Computed values

At the r²SCAN+rVV10 level, a C atom (bonded to 3 H and C) of intact adsorbed BuOH on dried amorphous SiO2, with strained, exposed Si and 1.4 free OH per nm² (coverage 0.69 per nm²) (remark: one small patch, and a learned potential made the glass; the surface is metastable, as it has a lower form) shows a bond length C-H of 1.09 Å, a bond length C-C of 1.52 Å and a height above the adsorbate-free surface's top heavy atom of -0.1 Å.